At the r2SCAN on HSE06 geometries level, a substitutional Sb impurity at the Hf site in hafnon (HfSiO$_{4}$) (charge -2, spin 1/2, about D2d symmetry, nucleus: Si with 4 O at 1.61 to 1.63 Å, 3.66 Å from the atom with the most spin, mean of 4 alike) (remark: this charge is never the stable one; the isotropic part lacks core polarization) shows an isotropic ²⁹Si hyperfine coupling a of 1.65 MHz and an axial ²⁹Si hyperfine coupling b (A∥ = a + 2b) of -0.21 MHz.

At the r2SCAN meta-GGA level, an H atom (of a hydroxyl; nearest O at 0.977 and 1.96 Å; its O has Zn at 2.03 Å (which has 5 O), In at 2.23 Å (5 O)) at two interstitial H from a split H2 (charge 0; as one H on metal and a hydroxyl; the metals nearest to either H are Zn at 1.6 Å, Zn at 1.7 Å, Zn at 2.5 Å, Zn at 2.5 Å and In at 2.7 Å) in amorphous In-Zn oxide (In:Zn = 1:3) (remark: such values missed their lab check, which had only other elements; a learned potential made the glass; includes a lasting rearrangement of the glass) shows a quadrupole coupling C_Q of ²H of 0.261 MHz and a field-gradient asymmetry η of 0.01.

At the r2SCAN meta-GGA level, an O atom (bonded to 3 In at 2.07 to 2.17 Å) in amorphous In-Ga oxide (In:Ga = 2:1) (defect-free, quenched sample 4) (remark: such values missed their lab check; a learned potential made the glass) shows a quadrupole coupling C_Q of ¹⁷O of 3.22 MHz and a field-gradient asymmetry η of 0.74.

According to r2SCAN+rVV10, a 2-atom Fe cluster on TiN(111) terminated by a complete F layer at the positions of the next N layer (most stable three-dimensional or standing geometry) (remark: an idealized termination) has a shortest Fe-Fe distance within the cluster of 2.10 Å, a shortest distance to a surface F atom of 2.24 Å, a net Bader charge on the cluster of 0.61 e, a net Hirshfeld spin moment on the cluster of 6.6 μB and an adhesion energy against the free cluster frozen in this shape (positive if bound) of 0.63 eV.

According to r2SCAN meta-GGA, Ru substituting for Al at the coincidence interface of Al3Sc(111) with Ru(0001) (area per solute 0.87 nm², surface cell ratio 3:13, relative rotation 16.1°, residual Ru strain 2.7% / 2.7%) (remark: not checked against measurements; an idealized interface, with no sites tried inside the Ru) has a segregation energy from a substitutional site in bulk Al3Sc (negative if bound) (most stable site) of 0.05 eV.

According to r2SCAN+rVV10, the reaction H2O(g) → O(surface) + H2(g) on rearranged bare-surface C54-TiSi$_{2}$(001) with 5.1 O atoms per nm² adsorbed (1.57 nm² supercell) (remark: not checked against measurements; a rebuilt layer, which a real surface needn't reach) has a mean reaction energy (from zero up to this coverage) of -1.74 eV.

According to LAK on r2SCAN geometries, a Zn atom (bonded to 5 O; 3.19 Å from the defect) at interstitial H (charge -1; as H on metal; nearest metals Ga at 1.7 Å, Ga at 1.8 Å, Ga at 2.7 Å, Ga at 2.9 Å and Zn at 3.2 Å) in amorphous In-Ga-Zn-O (In:Ga:Zn = 1:4:1) (remark: such values missed their lab check; a learned potential made the glass; usually not the lowest form at this charge) has a quadrupole coupling C_Q of ⁶⁷Zn of 16.4 MHz.

At the HSE06-D3(BJ)//r2SCAN+rVV10 level, the etch step (*Ge)2(*GeF)GeF + Br(g) → (*Ge)2GeBrF + *GeF• (Br• breaking the Ge-Ge dimer bond) on (2×1)-reconstructed Ge(100) carrying one F on every dimer atom (1.28 nm² supercell) (remark: not checked against measurements; without the halogen atom's spin-orbit coupling) shows a reaction energy (from the separated reactants to the product) of -2.02 eV.

According to ωB97M-V//ωB97X-D3(BJ), W(CH$_{3}$)$_{6}$ + GeH$_{4}$ → WH(CH$_{3}$)$_{5}$ + GeH$_{3}$CH$_{3}$ (gas-phase ligand exchange) (remark: not checked against measurements) has an activation enthalpy at 298 K (from separated reactants, singlet path) of 81.6 kJ/mol.

At the DD-RSH-CAM level, Rh on B's site in BN (F-43m) (remark: less sure for a partly filled d or f shell) shows a transition level above valence band (+2/+1) of 1.50 eV, a transition level below conduction band (+2/+1) of 5.04 eV, a transition level above valence band (+1/0) of 2.71 eV, a transition level below conduction band (+1/0) of 3.83 eV, a transition level above valence band (0/-1) of 3.66 eV and a transition level below conduction band (0/-1) of 2.88 eV.

According to r2SCAN meta-GGA, BAs (space group F-43m) doped with 5.7×10²⁰ cm⁻³ C occupying 1.56% of the As sublattice (periodic charge-neutral doping, pristine r2SCAN lattice constants, SOC not included) (remark: not checked against measurements) has a dopant scattering potential for holes (rms matrix element times cell volume, between states 0.57 Å⁻¹ apart and 0.35 eV from the band edge) of 15 eV Å³.

According to rev-vdW-DF2, an ordered monolayer of the alkyne C6H10 (R-C≡CH → RCC* + ½ H2, R = butyl) on bare Al(111) (4.15 molecules per nm², 2 per cell) has a number of gauche bonds in the tails of 0 per cell, a mean number of bonds to the surface of 2 per molecule and a mean bond length from the molecule's C to the surface's Al of 2.15 Å.

According to r2SCAN+rVV10, a Cl atom (bonded to Ta, and to Zr of the surface) of intact adsorbed TaCl5 on hydroxyl-covered monoclinic ZrO$_{2}$($\bar{1}$11) with a bridging OH density of 4.5 × 10¹⁴ cm⁻² (0.75 nm⁻² coverage) (remark: a bond of the surface opens) has a bond length Cl-Ta of 2.53 Å, a bond length Cl-Zr (to the surface) of 2.80 Å and a height above the adsorbate-free surface's top heavy atom of 1.5 Å.

According to rev-vdW-DF2, the transition state for P penetration into the Al-terminated RuAl(100) surface (1.4 P atoms/nm², between the most stable surface site and the most stable site 2.15–4.3 Å below the surface) (remark: the saddle leads to a state with a displaced host atom) has a largest displacement of a host atom of 1.01 Å and a strain energy of the host lattice of 4.03 eV.

At the r2SCAN+rVV10 level, the band of the Si-O stretch of OH bonded to Hf and Si (mixed with the torsion of OH bonded to Si; 2 modes per cell) at the reacting site before the step Hf-O-H* + TiCl4 → Hf-O-TiCl3* + HCl (earlier: HfCl4 binds at O-H and loses Cl as HCl, then H2O replaces the grafted group's Cl with OH, releasing HCl (three times)) on hydroxylated α-cristobalite SiO$_{2}$(101) (single silanols, 4.9 OH/nm²) (1.6 nm² surface cell) (remark: not checked against measurements) shows an infrared intensity (per cell, field normal to the surface) of 23 km/mol.

According to r2SCAN meta-GGA, Mo substituting for Cu at the coincidence interface of Al-terminated θ-CuAl2(001) with O-terminated α-quartz SiO2(0001) (substituting on the most open Cu site, one solute atom per 1.08 nm², matched at 3:5 surface cells, rotated by 15°, SiO2 strained by 3.5% and -0.4%) (remark: not checked against measurements; an idealized interface, with no sites tried inside the SiO2; the partner has distorted) has a segregation energy from a substitutional site in bulk CuAl2 (negative if bound) of -0.81 eV.

According to r2SCAN meta-GGA, a Zn atom (bonded to 4 O at 1.94 to 2.07 Å) in amorphous GaZnO_x (Ga/Zn = 1/5) (pristine structure from quench run 3) (remark: such values missed their lab check; a learned potential made the glass) has a quadrupole coupling C_Q of ⁶⁷Zn of 33.3 MHz and a field-gradient asymmetry η of 0.36.

According to B2GP-PLYP-D3(BJ)//ωB97X-D3(BJ), gaseous AsH(OiPr)2 (name: diisopropoxyarsine) (remark: not checked against measurements) has a vertical ionization energy of 9.50 eV, an adiabatic ionization energy of 8.49 eV, an adiabatic electron affinity of 0.05 eV and an anion vertical detachment energy of 2.01 eV.

According to DD-PBE0 on HSE06 geometries, a substitutional Ta impurity at the Hf site complexed with a substitutional Al impurity at the Hf site in ferroelectric orthorhombic HfO$_{2}$ (charge -1, spin 1/2, about C1 symmetry, nucleus: Al with 6 O at 1.89 to 2.10 Å, part of the defect, 3.73 Å from the atom with the most spin) (remark: the electron may be partly the host's own; the isotropic part lacks core polarization) has an isotropic ²⁷Al hyperfine coupling a of 0.19 MHz and an axial ²⁷Al hyperfine coupling b (A∥ = a + 2b) of 0.38 MHz.

At the r2SCAN+rVV10//rev-vdW-DF2 level, the reaction Rh(C2H4)2(acac)* → Rh(CH3C(O)CHC(CH2)O)(C2H4)2* + H* on Rh(111) precovered with 11.4 Al per nm² (1.57 nm² cell, acac: acetylacetonate) (remark: the same calculation in rev-vdW-DF2 missed its lab check on clean surfaces' barriers; the layer has a lower arrangement that the search missed; the barrier may be far too high, as the path may not begin at the reactant's lowest pose; the surface itself rearranges; the search may have missed a lower arrangement of the layer; the slab's lower magnetic state isn't used; the clean surface's value is doubtful; it binds differently on the clean surface) shows an energy of the transition state less that on the clean surface, both relative to the gas of -0.46 eV.

According to r2SCAN-D4/SMD//B3LYP-D4, the cleavage of the Si(OH)-Si backbond by OH⁻ in water at a corner of the H-capped Si10 cage model of Si(111) (associative attack at 1 molar etchant, with 3 more water molecules included explicitly) (remark: this method missed its lab check; the change with temperature is unreliable) has a log10 of the Eyring rate per bond in s⁻¹ (80 °C, 1 mol/L of etchant) of 3.3.

At the BEEF-vdW on rev-vdW-DF2 geometries level, an ordered monolayer of the phosphonic acid C18H39O3P (R-PO(OH)2 → RPO3H* + H*, R = octadecyl, H* on a surface anion) on bare RuO2(110) (5.1 molecules per nm², 2 per cell) (remark: this kind of calculation missed its lab check; r2SCAN+rVV10's magnetism here may be an artefact; such changes were mostly too negative; not every molecule is bonded to the surface; protons moved, so the layer isn't quite the equation's product; without spin, though the layer may be magnetic) shows a change in work function on coating of -0.73 eV.

At the RPBE//rev-vdW-DF2 level, the AlClI* → AlI* + Cl* step on the (101) face of Al/Cu-terminated θ-CuAl$_{2}$ (remark: this method puts whole depositions too far uphill) shows a reaction energy (each species adsorbed separately) of -0.12 eV.

According to binary-encounter-Bethe (BEB) theory on G0W0 levels//ωB97X-D3(BJ), gaseous AlMe(SiH3) (name: methyl(silyl)aluminium) (remark: not checked against measurements) has an electron-impact ionization rate coefficient (Maxwellian electrons, kT = 2 eV) of 8.8e-16 m³/s, an electron-impact ionization rate coefficient (Maxwellian electrons, kT = 3 eV) of 5.1e-15 m³/s, an electron-impact ionization rate coefficient (Maxwellian electrons, kT = 5 eV) of 2.6e-14 m³/s and an electron-impact ionization rate coefficient (Maxwellian electrons, kT = 10 eV) of 1.1e-13 m³/s.